Simulation summary

1. H-terminated Si(100)-(2×1) (one H per dimer atom), C atom (in C9H24HfN3; bonded to 3 H and N; one of 3 alike) of the adsorbed product of the step Si-H* + Hf(NEtMe)4 → Si-Hf(NEtMe)3* + HNEtMe, adsorbed at an areal density of 0.85/nm²: PBEsol ΔSCF on r2SCAN+rVV10 geometries (remark: its lab check passed, but had no case like this; the product may have lower forms) C 1s binding energy (referenced to the vacuum level of the adsorbate-free surface, calibrated to one measured line) 290.29 eV
2. amorphous In-Ga-Zn oxide (In:Ga:Zn = 4:1:1), H atom (of a hydroxyl; nearest O at 0.992 and 1.80 Å; its O has Zn at 2.02 Å (which has 4 O), In at 2.25 Å (5 O), In at 2.40 Å (5 O)) at interstitial H (charge +1; as a hydroxyl; nearest metals Zn at 2.5 Å, In at 2.6 Å, Ga at 2.6 Å, In at 2.7 Å and In at 3.0 Å): DFT-r2SCAN (remark: such values missed their lab check, which had only other elements; a learned potential made the glass) quadrupolar coupling C_Q(²H) 0.216 MHz, asymmetry parameter of the nuclear quadrupole interaction 0.03
3. adlayer of dmap on Cu(111), 1.41 nm² cell, dmap: 1-dimethylamino-2-propoxide: rev-vdW-DF2 WF at 0.7 per nm² 4.06 eV, average net Bader charge on each adsorbate at 0.7 nm^-2 -0.51 e, WF at 1.4 per nm² 3.46 eV, average net Bader charge on each adsorbate at 1.4 nm^-2 -0.55 e, WF at 2.1 per nm² 3.12 eV, average net Bader charge on each adsorbate at 2.1 nm^-2 -0.58 e
4. Co substitutional at the Pt site of freestanding single-layer 1T-PtSe2: DFT-HSE06 (remark: a hybrid suits the metal reservoir poorly; a lower bound, as the guest's own compounds aren't counted; not checked against measurements) formation energy E_f of the neutral defect in the Pt-rich limit, relative to hcp Co 1.07 eV, formation energy E_f of the neutral defect in the Se-rich limit, relative to hcp Co -0.48 eV
5. scandium trialuminide (Al3Sc) (Pm-3m), Ga_Al: optB86b-vdW on r2SCAN geometries (remark: not checked against measurements) Ga impurity formation energy, referenced to bulk Ga and bulk Al -0.06 eV
6. Co(0001) with W in a quarter of its top layer: RPBE (remark: the added element's arrangement is assumed) E_d − E_F (outermost-layer Co atoms) -1.33 eV, E_d − E_F (outermost-layer W atoms) -0.61 eV
7. wurtzite AlN with Hf on 6.25% of the cation sites and compensating vacancies on 2.08% of the cation sites, stress-free, one quasi-random Al44Hf3N48 cell: DFT-HSE06 v_L along c at constant D 9.58 km/s
8. fluorinated α-Al2O3(0001) with 15.3×10¹⁴ F/cm², ligand transfer F* + SiHCl(CH3)2 → Cl* + SiHF(CH3)2, which hands Cl to a top Al atom (originally bonded to 3 O and 3 F), 1.37 nm² supercell: RPBE//r2SCAN+rVV10 (remark: not checked against measurements; a surface atom is also pulled from its site) reaction energy before product desorption, relative to the separated reactants 1.51 eV
9. atomic F adsorbed on bare InP(110), coverage 0.68 per nm²: r2SCAN+rVV10 total Bader charge summed over the adsorbate atoms, net of nuclear charge -0.75 e, vacuum energy level shift on adsorption 0.32 eV, absolute Hirshfeld spin moment of the adsorbate 0.00 μB
10. NF3 on substrate-free graphene, not dissociated, surface concentration 0.77E14 cm-2: r2SCAN+rVV10 minimum nonbonded F(ads)···C(surf) distance 3.28 angstrom, largest F-N bond length change, adsorbed minus free molecule 0.002 angstrom
11. reaction Ru(cymene)(chd)* → Ru(chd)* + cymene* on Ru(0001) precovered with 0.6 cymene per nm², 1.59 nm² cell, chd: 1,3-cyclohexadiene, cymene: p-cymene: harmonic transition-state theory on RPBE//rev-vdW-DF2 (remark: the barrier may be too high, as the path starts above the reactants' lowest state; may be too fast, as any rise to the separated fragments isn't counted; the reactant is unbound in this method, so this means little) log10 k_fwd (s⁻¹) at 200 °C 4.6, log10 k_fwd (s⁻¹) at 300 °C 6.1, log10 k_fwd (s⁻¹) at 400 °C 7.1
12. clean GaAs(001)-β2(2×4), reaction Zn(CH3)2(g) → ZnCH3* + CH3* (dissociative adsorption) at the two atoms of one dimer (bare As and bare As), the dimer is a top one, 2.55 nm² cell: rev-vdW-DF2//r2SCAN+rVV10 (remark: not checked against measurements) energy of adsorption before reaction, with negative values for bound states -0.36 eV, product energy referenced to the separated reactants -0.50 eV
13. Sn-doped rutile TiO2 (2 Sn replacing Ti in 8 formula units), one quasi-random supercell, fully relaxed lattice, P1 symmetry, parent rutile axes a ≤ b: DFT (LDA) (remark: not checked against measurements) lattice parameter a 4.600 angstrom, length of lattice vector b 4.600 angstrom, c 2.990 angstrom, V_f.u. 31.63 Å³
14. melt-quenched amorphous InGaZnO4 (quench rate 270 K/ps), O atom (bonded to 1 In, 2 Ga and 1 Zn; 3.36 Å from the defect) at interstitial H (charge +1; as a hydroxyl; nearest metals Ga at 2.4 Å, Zn at 2.5 Å, Zn at 2.6 Å, In at 2.9 Å and Zn at 2.9 Å): DFT-r2SCAN (remark: not checked against measurements; a learned potential made the glass; includes a lasting rearrangement of the glass; without the cell's charged background, about 0.2 eV higher per unit of positive charge; with the core hole its sign may differ) initial-state O 1s core-level binding energy shift relative to the O average in the defect-free film 0.74 eV, O 1s BE shift (initial state only, same atom, defective minus pristine) 0.03 eV
15. amorphous In-Ga-Zn oxide (In:Ga:Zn = 2:3:1), Ga atom (bonded to 4 O; 3.94 Å from the defect) at interstitial H (charge +1; as a hydroxyl; nearest metals Ga at 2.4 Å, In at 2.4 Å, Zn at 2.5 Å, Ga at 2.6 Å and Ga at 2.9 Å): DFT-r2SCAN (remark: not checked against measurements; a learned potential made the glass; without the cell's charged background, about 0.2 eV higher per unit of positive charge; with the core hole its sign may differ) initial-state Ga 1s core-level binding energy shift relative to the Ga average in the defect-free film -0.17 eV, Ga 1s BE shift (initial state only, same atom, defective minus pristine) 0.15 eV
16. rearranged NH2- and NH-terminated amorphous Si3N4 surface at an adsorbed HF coverage of 6.9 nm⁻², 1.16 nm² supercell: r2SCAN+rVV10 (remark: a rebuilt layer, which a real surface needn't reach; one patch of a glass that a learned potential made) Bader charge before modification (mean), lifted surface N bonded to 1 added H -1.54 e, post-modification mean Bader charge, lifted surface N bonded to 1 added H -1.23 e
17. bare tetragonal SrTiO3(001), TiO2-ended, etch step *OH + *OH → *O + H2O(g) (H2O forming from OH and a neighbouring OH; once the site has reacted with 2 HF), 1.21 nm² cell: rev-vdW-DF2//r2SCAN+rVV10 (remark: not checked against measurements; the initial surface may have a lower form) kinetic barrier 0.78 eV, transition-state energy relative to the adsorbed products 0.10 eV, highest overall barrier between any state and a later state, with the desorption step counted 1.09 eV
18. adlayer of dmap on Ni-terminated δ-Ni2Si(100) (axes b < a < c), 1.57 nm² cell, dmap: 1-dimethylamino-2-propoxide: optB88-vdW//rev-vdW-DF2 (remark: not checked against measurements) adlayer energy of formation normalised per adsorbate, 0.6 adsorbates per nm², reference gases CH4, H2O, NH3 and H2 2.34 eV, adlayer energy of formation normalised per adsorbate, 1.3 adsorbates per nm², reference gases CH4, H2O, NH3 and H2 2.39 eV, adlayer energy of formation normalised per adsorbate, 1.9 adsorbates per nm², reference gases CH4, H2O, NH3 and H2 2.49 eV, adlayer energy of formation normalised per adsorbate, 2.5 adsorbates per nm², reference gases CH4, H2O, NH3 and H2 2.86 eV, adlayer energy of formation normalised per adsorbate, 3.2 adsorbates per nm², reference gases CH4, H2O, NH3 and H2 3.10 eV
19. subsurface interstitial N under the Pt(111) surface, the most weakly bound atom of an adsorbed layer of 4.2 N atoms/nm² (2 per cell), with the others left on the surface, most stable site up to 2.15 Å deep: BEEF-vdW on rescaled rev-vdW-DF2 geometries (remark: the same calculation in rev-vdW-DF2 missed its lab check on pure metals; reference state: metastable, as a structure with two adatoms bonded lies lower) relative energy vs. surface N 0.64 eV
20. Al(CH3CH(CH2)CH3)3Cl* → Al(CH3CH(CH2)CH3)3* + Cl* on the Al-terminated θ-CuAl2(001) surface: harmonic transition-state theory on rev-vdW-DF2 (remark: this method missed its lab check on barriers; no saddle was found on the path) log10 k_fwd (s⁻¹) at 200 °C 8.5, log10 k_fwd (s⁻¹) at 300 °C 9.6, log10 k_fwd (s⁻¹) at 400 °C 10.3, 300 °C reverse rate constant per site at unit coverages, log10(k/s⁻¹) 9.6
21. HfSn (P213), r2SCAN structure: PBEsol + Boltzmann transport with a constant mean free path (remark: not checked against measurements; the lattice has imaginary phonons at 295 K in one or more functionals) orbital MR (B ⊥ I, Bλ = 100 T nm, three-axis average) 0.82 %, orbital MR (B ⊥ I, Bλ = 1000 T nm, three-axis average) 37 %, longitudinal orbital magnetoresistance Δρ/ρ at Bℓ = 100 T nm, averaged over three axes 0.52 %, longitudinal orbital magnetoresistance Δρ/ρ at Bℓ = 1000 T nm, averaged over three axes 18 %
22. amorphous ternary oxide containing indium and zinc in a mole ratio of 1 to 2, In atom (neighbours O at 2.09, 2.09, 2.10 and 2.19 Å; nearest metal Zn at 2.99 Å; 2.03 Å from the defect) with the most spin in its sphere at an O vacancy (charge +1; the missing O was bonded to 2 In and 2 Zn; nearest metals In at 2.0 Å, Zn at 2.1 Å, In at 2.2 Å, Zn at 2.9 Å and Zn at 3.5 Å): HSE06 on r2SCAN geometries (remark: a learned potential made the glass; it may ionize in a larger cell; this form is never the stable one in HSE06) s-orbital spin population in the atom's PAW sphere 0.048 electrons, α minus β p-electron population in the atom's PAW sphere 0.039 electrons, atomic d spin population ρ_d within the PAW radius 0.011 electrons
23. V_O near the interfaces of a Hf0.5Zr0.5O2/SiO2 bilayer on Si(001), 1.7 Å into the amorphous SiO2 from interface 3, the second interface of SiO2 with Hf0.5Zr0.5O2, at a site bonded to 2 Si: DFT-HSE06 (remark: one site in one model) total spin moment in charge state +1 1 μB, R_min(Si-Si) across the vacancy (charge +1) 3.87 angstrom, max. Hirshfeld spin per atom (Si, q = +1) 0.62 μB
24. MnO2 + Cl⁻ channel of DEA to gaseous MnO2Cl: CCSD(T)//ωB97X-D3(BJ) (remark: not checked against measurements; some of this molecule's thresholds have a large triples correction; a ground state's spin is unsure; spin-contaminated) thermochemical threshold E_th(0 K) -0.09 eV
25. one Ti atom on free-standing monolayer 1H-WS2 with O in place of one S of the upper face, where it lands from below: r2SCAN+rVV10 Ti Bader charge 1.10 e, local magnetic moment on the Ti atom from Hirshfeld partitioning 2.26 μB, net magnetic moment (spin) 4 μB, r_min(Ti–S) 2.36 angstrom, r_min(Ti–W) 3.02 angstrom
26. bare W(110) slab, reaction Mo(NtBu)2(NMe2)2 → Mo(NtBu)2(NMe2)* + NMe2* (Mo(NtBu)2(NMe2)2 = bis(tert-butylimido)bis(dimethylamido)molybdenum) at a full inhibitor layer of butanal (bound by butanal → C4H7O* + ½ H2; 4.0 per nm²), less one molecule per cell,, surface cell area 1.48 nm²: rev-vdW-DF2//r2SCAN+rVV10 (remark: not checked against measurements; the inhibitors move aside, over an unknown barrier) energy of the transition state with respect to the separated reactants 1.15 eV, energy barrier with respect to the adsorbed state 2.03 eV, ΔE_TS = E_TS(with inhibitor) − E_TS(without inhibitor), best site on each surface 5.90 eV, reaction energy from the separated reactants to the adsorbed products -0.21 eV
27. reaction dmap* + N2H4* → Hdmap* + NH2NH* on Ni(111), Hdmap: 1-dimethylamino-2-propanol, dmap: 1-dimethylamino-2-propoxide: rev-vdW-DF2 (remark: this method missed its lab check; the saddle is only one stage's, and another may be higher; DFT didn't follow the whole path) activation barrier with respect to the separately adsorbed reactants 0.78 eV
28. (111) intrinsic SF in a zincblende InP0.5As0.5 mixed crystal with randomly distributed alloy atoms, no solute redistribution: DFT-r2SCAN (remark: this method missed its lab check) stacking fault energy (SFE) 23.4 mJ/m²
29. N on O's site in amorphous In-Ga-Zn oxide (In:Ga:Zn = 10:1:1), charge -1, as a nitride ion, with N bonded to In at 2.10 Å, In at 2.15 Å, In at 2.16 Å, In at 2.21 Å: DFT-r2SCAN (remark: a learned potential made the glass) highest local vibrational mode frequency of the defect (harmonic, frozen host) 661 cm^-1, q_Bader of that N -1.51 e
30. hexagonal lanthanum sesquioxide, Zn_La, net magnetization 1 μB (q = -2), 0 μB (q = -3): HISS (remark: one charge is never the lowest (negative U); the host also self-traps holes; such values missed their lab check) vertical emission energy for recombination of a valence band hole with the defect in charge state -3 3.27 eV
31. 2H-tungsten(IV) selenide (P63/mmc), O_i, each chemical potential set to the energy per atom of the pure element: r2SCAN+rVV10 with HSE06 band edges (remark: a lower state may be missing; not checked against measurements) defect formation energy E^f for a mid-gap Fermi level -0.35 eV, q minimizing the formation energy E_f(q) at E_F = E_g/2 above the VBM 0.00 e
32. unsupported AlN(110) film (NaCl structure, Fm-3m, 10 cation layers), bare surfaces: r2SCAN+rVV10 (remark: not checked against measurements; the k-mesh can miss a band edge) bulk-referenced electron affinity (average of the two surfaces) -0.04 eV